First-principles data

We ran PBE on Co2PtPd in Cmmm, No. 65 (collinear AFM, moments changing sign from one (100) plane to the next) and found that its density of states within about 0.4 eV of the Fermi energy is 1.642 states/eV per atom and its largest single-site spin moment (m_max) is 1.817 Bohr magnetons. We ran TPSS on BaSr2Ta3O9 in Cmmm, No. 65 and found that its density of states within about 0.4 eV of the Fermi energy is 0.232 states/eV per atom. We ran r2SCAN on MoFeCo2P2 in P-62m, No. 189 and found that its density of states within about 0.4 eV of the Fermi energy is 0.570 states/eV per atom, its spin polarisation near the Fermi level is -28.83 % and its largest single-site spin moment (m_max) is 2.559 Bohr magnetons. When Sb2TaMoO8 in I-4, No. 82 is calculated with AM05, the density of states within about 0.4 eV of the Fermi energy is 0.215 states/eV per atom and the largest single-site spin moment (m_max) is 0.667 Bohr magnetons. We ran PBEsol on pyrite-type iridium dioxide and found that its density of states within about 0.4 eV of the Fermi energy is 0.614 states/eV per atom. When Ni7Ge2Si2 in P3m1, No. 156 is calculated with r2SCAN, the density of states within about 0.4 eV of the Fermi energy is 0.495 states/eV per atom. When VSn3S7Se in P3m1 (+2% biaxial strain in the (0001) plane) is calculated with rev-vdW-DF2, the density of states within about 0.4 eV of the Fermi energy is 0.316 states/eV per atom, the spin polarisation near the Fermi level is 70.63 %, the largest single-site spin moment (m_max) is 1.337 Bohr magnetons, the strain-induced change in total energy is 6.524 meV per atom and the average in-plane normal stress (+ tensile, − compressive) is 2.279 GPa. When HfWTi2O8 in Pmm2, No. 25 (under biaxial strain of +1.5% in the (001) plane, other dimensions fixed) is calculated with r2SCAN, the density of states within about 0.4 eV of the Fermi energy is 0.151 states/eV per atom. When TaMoCN in P-6, No. 174 is calculated with r2SCAN, the density of states within about 0.4 eV of the Fermi energy is 0.171 states/eV per atom. When Fe3CoNi8 in P2/m, No. 10 (-1.5% equibiaxial strain in (010)) is calculated with PBE, the density of states within about 0.4 eV of the Fermi energy is 0.743 states/eV per atom, the spin polarisation near the Fermi level is -52.85 % and the largest single-site spin moment (m_max) is 2.832 Bohr magnetons. When MnGa4 in Im-3m, No. 229 is calculated with r2SCAN (remark: doubtful), the density of states within about 0.4 eV of the Fermi energy is 0.242 states/eV per atom. We ran r2SCAN+SOC on In2Al4N3Sb3 in P3m1, No. 156 and found that its density of states within about 0.4 eV of the Fermi energy is 0.252 states/eV per atom.